Formula & Symmetry & System & Functional & e²qQ/h for ⁶⁹Ga [MHz] & Quadrupole asymmetry parameter & Voronoi spin population of the atom [electrons] & Integrated s spin density inside the atomic PAW sphere [electrons] & net p-electron spin within the atom's projector augmented-wave sphere [electrons] \\
\hline
wurtzite gallium nitride & P6$_3$mc & Zn$_{Ga}$-B$_{Ga}$ complex, charge 0, spin 1/2, about C1 symmetry, nucleus: Ga with 4 N at 1.94 to 1.96 Å, 3.5 Å from the atom with the most spin & HSE & 3.72 & 0.68 & -0.002 & -0.001 & -0.001 \\